At the PET-MAD level, the (111) facet of L12 trinickel aluminide shows a MLIP molecular adsorption energy of H₂O (MLIP-relaxed structures) of -0.39 eV.